| compound | symmetry | case | method | remark | result |
|---|---|---|---|---|---|
| Cs adsorbed on free-standing single-layer h-BN | - | - | r²SCAN+rVV10+SOC | the electrons may not be bound; the conduction band edge is a weakly bound state; such values missed their lab check | Ec − ε(+/0) 2.14 eV |
| pristine (111) facet of Pt | - | ordered monolayer of the phosphonic acid C11H25O3P (R-PO(OH)2 → RPO3H* + ½ H2, R = undecyl), molecules packed at 4.28 per nm², 2 to a cell | rev-vdW-DF2 | this kind of calculation missed its lab check | coating thickness t (highest atom of the surface before coating to highest atom of the monolayer, H ignored) 14.3 Å |
| an extra Zn atom in amorphous Nb2O5 | - | charge +2, mean over cells | DFT-r2SCAN | not checked against measurements; a learned potential made the glass | overall barrier to travel 10 Å from the most stable position 1.14 eV |
| Al vacancy near the SiO2/Al0.25Ga0.75N interface, polar faces of Al0.25Ga0.75N | - | IF 1, metal-face (0001) Al0.25Ga0.75N against SiO2, depth 3.1 Å in Al0.25Ga0.75N, NN: 4 N | DFT-r2SCAN | one site in one model; the defect moves or rebonds away from this site; not converged with the cell's size; the same calculation in HSE06 missed its lab check | E(+3/0) − EV, with EV of Al0.25Ga0.75N 0.23 eV |
| amorphous In-Zn oxide (In:Zn = 1:2) | - | O atom (neighbours Zn at 1.95 Å (which has 4 O), Zn at 2.03 Å (4 O), Zn at 2.06 Å (4 O), In at 2.18 Å (6 O)), defect-free, quenched sample 6, 1 eV broadening, energy scale calibrated to ZnO's measured peak | r²SCAN with a full core hole | such values missed their lab check; a learned potential made the glass | O K-edge absorption onset at a cross section of 0.25 Mb 532.05 eV; O K-edge XAS centroid (528–548 eV) 538.24 eV; O K-edge XAS peak position (1st of 3 peaks) 534.9 eV; O K-edge XAS peak position (peak 2 of 3) 537.4 eV; O K-edge absorption peak energy (3rd of 3 peaks) 542.4 eV |
| M-phase (P21/c) Hf0.5Zr0.5O2 (011) film with 8 layers of metal ions and vacuum on both sides | - | alternating planes of hafnium and zirconium, oxygen atoms added as peroxide, 1 on each face per 38 Å² cell | r²SCAN+rVV10 | not checked against measurements; the k-mesh can miss a band edge | electron affinity from the bulk band edge for the surface with the higher vacuum level 3.35 eV; depth of the bulk conduction band minimum below vacuum on the lower-vacuum-level side 3.21 eV |
| gas-phase oxidative addition Cu(hfac) + Si2H6 → Cu(SiH3)2(hfac) | - | hfac: hexafluoroacetylacetonate | ωB97M-V//ωB97X-D3(BJ) | this method missed its lab check on transition metals' reaction enthalpies; the bond is only partly broken in the product | Gibbs free energy change for the reaction at 100 °C and 1 bar -20.8 kJ/mol; Gibbs free energy change for the reaction at 200 °C and 1 bar -4.0 kJ/mol; Gibbs free energy change for the reaction at 300 °C and 1 bar 12.8 kJ/mol; Gibbs free energy change for the reaction at 400 °C and 1 bar 29.5 kJ/mol |
| aqueous cleavage of the Si-Sb bond of SiH2(OH)-SbH2 (a cluster model of antimony-doped silicon) by water (helped by NH3) | - | associative pathway, 3 additional explicit waters, etchant concentration 1 mol/L | PBE0-D3(BJ)/SMD//B3LYP-D4 | this method missed its lab check; the change with temperature is unreliable | per-bond log10 TST rate (rate in s⁻¹) for 1 M etchant at T = 80 °C 3.7 |
| TS3 (aq.) of OH⁻/N(CH3)4⁺ etching of the Si-O bond in cluster Si(OH)F2-OSi(OH)3 modelling SiO2 | - | 3 further explicit waters, etchant at 1 mol/L, its parts already together, associative path; at this point: Si-O breaks | B3LYP-D4/C-PCM | - | distance between the central Si and the leaving O 2.504 Å; absolute value of the imaginary frequency 67 1/cm |
| rutile GeO2 | P42/mnm | vacancy of O, net spin 1 μB at charge +1 and 0 μB at charge 0 | HISS | one charge is never the lowest (negative U); this method missed its lab check | ε(+/0) − Ev 3.31 eV; Ec − ε(+/0) 1.73 eV |
| amorphous HfO2 with 6.7 F per nm² | - | Al atom (bonded to 2 C and Cl, and to O of the surface) of intact adsorbed AlMe2Cl, coverage 0.84 per nm² | r²SCAN on r²SCAN+rVV10 geometries | one small patch, and a learned potential made the glass; the surface is metastable, as it has a lower form | Bader charge on Al in the ground state 2.32 e; QTAIM charge of Al in the presence of the core hole, including the hole's charge 2.43 e; screening electrons gained by the adsorbate with the core hole (Bader count, which overstates charge transfer) 0.20 |
| pristine Mo(110) slab | - | band of the twist of NH2 bonded to two Mo (one mode per cell) at the reacting site after the step NH3 → NH2* + H* (NH3 dissociates at a bond to H), 1.1 nm² surface cell | rev-vdW-DF2 | not checked against measurements; the product may have lower forms | IIR per cell (E ⊥ surface) 0.0 km/mol |
| bixbyite Y2O3 | - | Hf at the Y position complexed with H at an interstitial site, lowest formation energy configuration for each q | DFT-r2SCAN | the pair may not be bound; not checked against measurements | relaxation volume at charge +2, Fermi level at the top of the valence band -3.4 Å3; relaxation volume at charge +2, Fermi level at the bottom of the conduction band 5.3 Å3; biaxial strain coefficient of the defect formation energy ((001) plane, tensile positive), lowest value over all orientations, charge state +2, Fermi energy at the valence-band edge 22 meV/%; (dE_f/dε_∥)_max over orientations, (001) biaxial strain, tension positive, q = +2, EF = E_VBM 47 meV/%; minimum ∂E_form/∂ε over orientations, uniaxial tension along [110] with lateral relaxation, charge state +2, Fermi level at Ev -8 meV/%; strain coefficient of the formation energy (tension positive) for uniaxial loading along [110] with free lateral relaxation, most positive over orientations, charge +2, Fermi level at EV 36 meV/% |
| M-phase (P21/c) ZrO2 (111) film with 6 layers of metal ions and vacuum on both sides | - | no surface passivation, Y incorporated on Zr sites of the uppermost cation layer, 2 per 49 Å² cell along with 1 oxygen vacancy | LDA on r²SCAN+rVV10 geometries | not checked against measurements | dissolution energy of bixbyite Y2O3 with displaced host cations forming monoclinic ZrO2 -0.164 eV per Y; vacuum-level offset of the doped film minus that of the undoped film (dopant-side face relative to the opposite face) -0.27 eV |
| amorphous SiO2 slab bearing 4.1 OH per square nanometer of surface | - | band of the Si-O stretch of OH bonded to Mo and Si (mixed with the Si-O stretch of OH bonded to Si; one mode per cell) at the reacting site before the step O-H* + O-MoOCl3* → (O)2MoOCl2* + HCl (earlier: MoOCl4 binds at O-H and loses Cl as HCl), 1.5 nm² surface cell | DFT-PBEsol | one small patch, and a learned potential made the glass | mean internuclear distance r of the bonds taking part in the stretch 1.657 Å |
| alpha-Al2O3 | - | Ga at the Al position complexed with the Al vacancy, q = 0, S = 3/2, approximately C1 symmetry | DD-PBE0 on HSE06 geometries | a state with opposed spins is lower; the ground state is unsure | total aluminum spin population -0.04 electrons; total gallium spin population -0.01 electrons; total oxygen spin population 3.05 electrons |
| step NH3* → NH2* + H* on p-cymene-precovered Ru(10-15) (0.6 p-cymene/nm²) | - | 1.69 nm² cell, cymene: p-cymene | rev-vdW-DF2 | not checked against measurements; the search may have missed a lower arrangement of the layer | reaction energy with each species adsorbed separately -0.75 eV |
| LaAlO3 glass | - | reaction La-O + HBr → La-Br + H-O of one molecule with one La-O bond, at a representative 2.67 Å La–O bond, with the attacked La coordinated by 7 O, and the leaving O by 1 Al and 3 La at 100°, 102° and 103° to that bond | PBE0-D3(BJ) on r²SCAN+rVV10 geometries | the same calculation in r2SCAN+rVV10 missed its lab check on reaction energies; a learned potential made the glass; other bonds change too; the search is unsure in glasses with a metal; the molecule falls apart with no barrier; includes a lasting rearrangement of the glass | overall reaction energy from the free gas molecule and guest-free glass to the product (negative if downhill) -0.02 eV |
| CdTe | No. 216 | Al substituting for Cd at an undissociated screw dislocation, Burgers vector 1/2⟨110⟩, line along ⟨110⟩, core structure: shuffle set, in the middle of a six-membered ring, one defect per 18.5 Å of line | DFT-r2SCAN | this method missed its lab check in Si | Eb to the dislocation (q = +1, Eb > 0 attractive) 0.08 eV |
| amorphous indium gallium zinc oxide with an atomic ratio of In:Ga:Zn = 1:4:1 | - | Ga atom (with a share of the trapped electrons; neighbours O at 1.91, 1.95 and 1.95 Å; nearest metal Ga at 2.48 Å; 4.45 Å from the defect) at an O vacancy holding one H (charge -1; as H on metal; the missing O was bonded to 1 In and 3 Ga; nearest metals Ga at 1.8 Å, Ga at 2.0 Å, In at 2.5 Å, Ga at 2.5 Å and Ga at 3.1 Å) | DFT-r2SCAN | a learned potential made the glass; metals trap two of the electrons, and in HSE06 such forms are almost never as stable as charge +1 | Δns in the atomic sphere relative to the same atom without the defect 0.14 |
| wurtzite ZnO | P63mc | N on O's site next to interstitial H, net spin 1 μB at charge +1 and 0 μB at charge 0, in a metastable form at charge +1 | DFT-HSE06 | such barriers missed their lab check, and real ones can be far lower | classical barrier to electron trapping by the defect in charge state +1, from configuration-coordinate curves 0.64 eV |
| gaseous Ru(CO)(PMe3) | - | name: carbonyl(trimethylphosphine)ruthenium | CCSD(T)//ωB97X-D3(BJ) | not checked against measurements; a ground state's spin is unsure | first vertical ionization energy 6.29 eV; adiabatic IE 6.12 eV; VEA 0.41 eV |
| adsorbed atomic H on Si-terminated Mo3Si(110) precovered with 11.8 × 10¹⁴ O atoms/cm² | - | supercell area of 1.35 nm² | rev-vdW-DF2 | the surface itself rearranges; the layer has a lower arrangement that the search missed | q_Bader(ads) -0.55 e; adsorption-induced work function shift Δφ 0.04 eV; highest harmonic wavenumber of the adsorbate 2050 1/cm |
| β-Si3N4(0001) with 6.0 NH2 and 6.0 NH per nm² | - | band of the scissor of NH2 bonded to Hf and Si (one mode per cell) at the reacting site after the step N-Hf(NH2)(NMe2)2* + NH3 → N-Hf(NH2)2(NMe2)* + HNMe2 (earlier: Hf(NMe2)4 binds at N-H and loses NMe2 as HNMe2, then NH3 replaces the grafted group's NMe2 with NH2, releasing HNMe2), 1.5 nm² cell | r²SCAN+rVV10 | not checked against measurements; the product may have lower forms | IIR per cell (E ⊥ surface) 3.3 km/mol |
| CH3CHCH2* dissociating to CH3CCH2* + H* on Al/Cu-terminated θ-CuAl2(101) | - | - | rev-vdW-DF2 | not checked against measurements | reaction energy with each species adsorbed separately -0.13 eV |
| first transition state in the aqueous cleavage of the Si-N bond of Si(NH2)2-NH in the ring Si(NH2)2NH(SiH2NH) (a cluster model of silicon nitride) by water (helped by H3PO4) | - | 3 further explicit waters, etchant at 1 mol/L, associative path; at this point: Si-O forms | ωB97M-V/SMD//B3LYP-D4 | - | bond order (Wiberg) of the nascent Si–O bond 0.11 |
| amorphous indium gallium zinc oxide with an atomic ratio of In:Ga:Zn = 10:1:1 | - | In atom (with a share of the trapped electrons; neighbours O at 2.05, 2.21, 2.36 and 2.43 Å; nearest metal Ga at 2.70 Å; 1.79 Å from the defect) at an O vacancy holding one H (charge -1; as H on metal; the missing O was bonded to 3 In and 1 Ga; nearest metals In at 1.8 Å, Ga at 1.9 Å, In at 2.4 Å, In at 2.8 Å and In at 3.4 Å) | HSE06 on r²SCAN geometries | such values missed their lab check, which had only other elements; a learned potential made the glass; it may ionize in a larger cell; metals trap two of the electrons, and in HSE06 such forms are almost never as stable as charge +1; the sign means little, as η is near 1 | C_Q (e²qQ/h) of ¹¹⁵In -350 MHz; EFG asymmetry parameter η 0.87 |
| inward phosphorus diffusion at MoSi2(112) (tetragonal phase, Si-terminated) | - | 1.2 P atoms/nm², from the lowest-energy site within 2.15 Å below the surface to the lowest-energy site at a depth of 2.15–4.3 Å | r²SCAN+rVV10 on rescaled rev-vdW-DF2 geometries | not checked against measurements; a host atom moved far off its site; metastable, as a structure with a displaced host atom lies over 1 eV lower; the saddle leads to a state with a displaced host atom; not the effective barrier, as the route passes a lower minimum that would trap the atom | saddle-point energy relative to the initial site, ZPE not included 1.77 eV |
| Al3Ru2 | No. 139 | unsupported Ø 1.21 nm nanowire with [110] axial orientation, made, wire stoichiometry Al22Ru15, 37 atoms in the 1D unit cell, temperature 300 K, axial current flow | PBEsol on rescaled r²SCAN geometries | not checked against measurements; functionals differ widely on its moments | ballistic conductance at -0.2 eV relative to the Fermi level 5.48 G₀; ballistic conductance at -0.1 eV relative to the Fermi level 5.49 G₀; ballistic conductance at +0.1 eV relative to the Fermi level 6.08 G₀; ballistic conductance at +0.2 eV relative to the Fermi level 6.51 G₀ |
| Cl_i in a-InGaZnO4 (quench rate 3 K/ps) | - | at a site where it rests at charge -1 as a chloride ion, with Cl bonded to Ga at 2.43 Å, In at 2.60 Å, Zn at 2.71 Å, Fermi level at the conduction band minimum, against ½Cl2 | DFT-HSE06 | a learned potential made the glass; not checked against measurements; one site in one model; includes a lasting rearrangement of the glass | energy of formation for charge state -1 -0.78 eV |
| ZrSiO4 | No. 141 | W at the Si position | DD-RSH-CAM | - | emission linewidth at room temperature for hole capture by the +1 charge state 0.84 eV |
| Rh(100): cyclo[C(CHCHO)CHCHCHCH]* → cyclo[C(CHCO)CHCHCHCH]* + H* | - | - | harmonic transition-state theory on r²SCAN+rVV10//rev-vdW-DF2 | the same calculation in rev-vdW-DF2 missed its lab check on barriers | log10(k1/s⁻¹), forward step, T = 200 °C 8.6; log10(k1/s⁻¹), forward step, T = 300 °C 9.4; log10(k1/s⁻¹), forward step, T = 400 °C 10.0; log10 of the reverse rate constant in s⁻¹ at 300 °C, per site at unit coverages 6.9; log10 of the reactive sticking probability at 300 °C 0.0 |